Calculated properties

PBE0-D3(BJ) predicts that the gas-phase reaction InCl2(OEt) → InHCl2 + MeCHO (remark: not checked against measurements) has a Δ‡H at 298 K (one step) of 114.1 kJ mol⁻¹ and a single-step entropy of activation, ΔS‡, at 298 K and 1 bar of -7 J/(mol K).
PBE0-D3(BJ) predicts that the gas-phase reaction MoHCl3(PMe3)2 → MoCl2(PMe3)2 + HCl (remark: not checked against measurements; the products need a change of spin) has a Δ‡H at 298 K (one step) of 181.0 kJ mol⁻¹ and a single-step entropy of activation, ΔS‡, at 298 K and 1 bar of 11 J/(mol K).